compound & symmetry & system & theory & result \\
\hline
La2AsTe & R-3m & +0.5% biaxial strain in the (11-20) plane & DFT-HSE06 & density of states within about 0.2 eV of the Fermi level 0.367 states/eV per atom; mean Fermi velocity 6.396 10⁵ m/s; energy relative to the unstrained cell 0.597 meV/atom; mean in-plane stress, positive in tension 0.592 GPa \\
Hf$_{3}$C$_{2}$ & R$\bar{3}$m & - & TM & density of states within about 0.2 eV of the Fermi level 0.473 states/eV per atom \\
TaSn & P2$_{1}$3 & - & DFT-HSE06 & density of states within about 0.2 eV of the Fermi level 0.299 states/eV per atom \\
SrLaRh$_{2}$N$_{2}$ & P$\bar{4}$m2 & - & TPSS & density of states within about 0.2 eV of the Fermi level 0.349 states/eV per atom \\
Sc$_{2}$SeTe & R$\bar{3}$m & - & DFT-HSE06 & density of states within about 0.2 eV of the Fermi level 0.419 states/eV per atom; mean Fermi velocity 3.900 10⁵ m/s; shear modulus (Hill average) 32.65 GPa; Young's modulus (Hill average) 86.00 GPa; elastic constant C11 118.0 GPa; elastic constant C12 59.98 GPa \\
Ge$_{2}$C & Imm2 & - & DFT-PBEsol & density of states within about 0.2 eV of the Fermi level 0.090 states/eV per atom \\
1T-palladium diselenide & P$\bar{3}$m1 & - & rev-vdW-DF2 & density of states within about 0.2 eV of the Fermi level 0.418 states/eV per atom; mean Fermi velocity 5.587 10⁵ m/s \\
Hf$_{2}$MoIn & P4/mmm & - & DFT-PBEsol & density of states within about 0.2 eV of the Fermi level 0.560 states/eV per atom; mean Fermi velocity 4.270 10⁵ m/s; shear modulus (Hill average) 59.26 GPa; Young's modulus (Hill average) 155.0 GPa; elastic constant C11 223.2 GPa; elastic constant C12 101.9 GPa \\
ZrNi$_{2}$As$_{2}$ & I4/mmm & - & DFT-PBEsol & density of states within about 0.2 eV of the Fermi level 0.524 states/eV per atom; elastic constant C11 212.0 GPa; elastic constant C12 124.4 GPa; elastic constant C13 130.7 GPa; elastic constant C33 177.9 GPa; elastic constant C44 -2.71 GPa \\
V$_{3}$MoSi$_{2}$ & Fmm2 & - & r²SCAN+SOC & density of states within about 0.2 eV of the Fermi level 0.973 states/eV per atom \\
Ti$_{3}$ZnC & Pm$\bar{3}$m & - & SG4 & density of states within about 0.2 eV of the Fermi level 0.616 states/eV per atom; shear modulus (Hill average) 116.2 GPa; Young's modulus (Hill average) 280.8 GPa; elastic constant C11 366.7 GPa; elastic constant C12 57.59 GPa; elastic constant C44 95.82 GPa \\
Zr$_{2}$CoIr$_{3}$In$_{2}$ & C222 & - & r²SCAN+rVV10 & density of states within about 0.2 eV of the Fermi level 0.278 states/eV per atom \\
Y2ZnPt3 & R-3m & - & PBEsol+SOC & density of states within about 0.2 eV of the Fermi level 0.473 states/eV per atom \\
LaZnPN & R3m & - & DFT-HSE06 & density of states within about 0.2 eV of the Fermi level 0.605 states/eV per atom; mean Fermi velocity 3.323 10⁵ m/s \\
Co$_{2}$Ni$_{4}$In$_{2}$BC & I4/mmm & - & optB88-vdW & density of states within about 0.2 eV of the Fermi level 0.696 states/eV per atom; spin polarisation near the Fermi level -4.49 %; largest spin moment on one atom 0.441 μB \\
NiGaSn & F$\bar{4}$3m & - & DFT-r2SCAN & density of states within about 0.2 eV of the Fermi level 0.320 states/eV per atom; mean Fermi velocity 10.26 10⁵ m/s; shear modulus (Hill average) 44.46 GPa; Young's modulus (Hill average) 117.1 GPa; elastic constant C11 164.4 GPa; elastic constant C12 77.43 GPa \\